DFT results

Formula, Symmetry, Method, E(VB) − E(VB−1) [eV]
Ca3ZnO4, Pmn21, r²SCAN, 0.00
Na₃RhCl₆ (sodium hexachlororhodate(III)), #163, r²SCAN, 0.00
In₂RaPo₄, #97, r²SCAN+rVV10, 0.20
C₂₂H₃₂N₂O₅, #1, r²SCAN+rVV10, 0.04
Mg2ICl3, P-3m1, r²SCAN+rVV10, 0.00
LuHS, #187, r²SCAN, 1.54
Rb2GaSb2, Pnma, r²SCAN+rVV10, 0.00
Tl₂KCsF₄, #10, r²SCAN, 0.77
CdB12H12, Cc, r²SCAN+rVV10, 0.09
Sr₃SiO₅ (tristrontium silicate), #130, r²SCAN, 0.00
CdCu₂SiTeSe₃, #8, r²SCAN, 0.01
Zn₂LiCsH₆, #15, r²SCAN, 0.39